First-principles data

We ran DFT-PBEsol on a perovskite cell of 8 BaTiO3 units with 1 of its titanium atoms replaced by hafnium (relaxed to zero stress, R3m symmetry, referred to the pseudocubic cell with a ≤ b ≤ c) (remark: not checked against measurements) and found that its lattice constant a is 4.015 Å, its length of lattice vector b is 4.015 Å, its unit-cell edge length c is 4.015 Å, its V/f.u. is 64.71 Å3, its average M–X–M angle between connected octahedra is 172.8 degrees and its maximum deviation of the cell angles from 90° is 0.1 degrees.